First-principles data

At the DFT-r2SCAN level, tetragonal YCu$_4$As$_2$ [P4$_2$/mnm] shows a real part of the relative permittivity at 633 nm of 11 and an imaginary part of the dielectric function at 633 nm of 17.
At the DFT-r2SCAN level, La2Ni4PdSb3 [P-4m2] shows a La 5d orbital occupancy per atom of 2.3, an E$_F$-referenced center of mass of the occupied La 5d partial DOS of -2.57 eV, a La 4f orbital occupancy per atom of 0.2, an E$_F$-referenced center of mass of the occupied La 4f partial DOS of -1.77 eV, a Ni 3d orbital occupancy per atom of 9.0 and an E$_F$-referenced center of mass of the occupied Ni 3d partial DOS of -1.67 eV.
At the DFT-r2SCAN level, hexagonal ZrIr$_3$ [P6$_3$/mmc] shows an unscreened free-carrier plasma energy ħω_p of 5.36 eV, a minimum unscreened ħω_p over polarizations of 5.21 eV, a lowest bulk plasmon energy of 13.36 eV, a solar absorptance at zero transmittance of 40 %, a VLT (10 nm film) of 18 % and a width of the photon-energy range with hyperbolic dispersion of 0.00 eV.
At the DFT-r2SCAN level, monoclinic Bi$_5$Ga$_2$O$_{12}$ [C2/m] shows a mean Bi Bader volume of 16.3 Å^3, a mean Ga Bader volume of 7.1 Å^3 and a mean O Bader volume of 13.4 Å^3.
At the DFT-r2SCAN level, cubic Ti$_6$SnSb [Pm-3] shows an electronic DOS at the Fermi energy of 1.01 per eV per atom.
According to r2SCAN+rVV10, monoclinic Ba$_3$SnP$_3$ [P2$_1$/c] has a shear modulus of 22.7 GPa, an elastic modulus of 57.8 GPa, a negative ratio of transverse to axial strain of 0.27, a ρ of 4.70 g/cm^3, a modulus of hydrostatic compression of 41.4 GPa and a universal anisotropy index A^U of 0.24.
According to DFT-r2SCAN, orthorhombic ScRuSn [Cmcm] has an atomic volume of 19 Å³ per atom.
According to DFT-r2SCAN, La2ZrN2Te2 [I4/mmm] has an average net Bader charge per La atom of 1.81 e, an average net Bader charge per Zr atom of 2.20 e, an average net Bader charge per N atom of -1.78 e and an average net Bader charge per Te atom of -1.14 e.
At the r2SCAN+rVV10 level, tetragonal UNI [P4/nmm] shows a ρ of 8.74 g/cm^3.
At the DFT-r2SCAN level, orthorhombic Ba$_4$B$_2$ON$_4$ [Cmce] shows an average net Bader charge per Ba atom of 1.49 e, an average net Bader charge per B atom of 2.05 e, an average net Bader charge per O atom of -1.46 e and an average net Bader charge per N atom of -2.15 e.
At the r2SCAN+rVV10 level, triclinic VPS$_4$ [P-1] shows a mean V Bader volume of 10.2 Å^3, a mean P Bader volume of 10.0 Å^3 and a mean S Bader volume of 25.3 Å^3.
At the r2SCAN+U+rVV10 level, rhombohedral RbTlV$_2$Cl$_8$ [R-3] shows an in-plane (ab) electron effective mass of 14 mₑ and an electron effective mass m$_e$* along the c direction of 16 mₑ.
At the DFT-r2SCAN level, monoclinic Y$_4$Cu$_2$In$_5$ [P2/m] shows a minimum Cu–Cu interatomic distance of 2.55 Å, a nearest-neighbour Cu–In distance of 2.84 Å, a nearest-neighbour Y–Cu distance of 2.91 Å and a minimum In–In interatomic distance of 3.01 Å.
At the DFT-r2SCAN level, Cu2CeSr2Se5 [C2/m, No. 12] shows an occupied Se 4p band center relative to the valence band maximum of -2.68 eV.
At the DFT-r2SCAN level, Na4CmO4 [C2/m] shows a m$_e$* at 19° from [101] of 1.9 mₑ, a m$_e$* at 4° from [10−1] of 9.8 mₑ and a conduction-band effective mass along b of 15 mₑ.
At the DFT-r2SCAN level, orthorhombic BaPd$_5$Ga$_3$ [Cmcm] shows a Ba 5d partial density of states at the Fermi level per eV per Ba atom of 0.49, a Pd 4d partial density of states at the Fermi level per eV per Pd atom of 0.22, a Ga 4s partial density of states at the Fermi level per eV per Ga atom of 0.070 and a Ga 4p partial density of states at the Fermi level per eV per Ga atom of 0.53.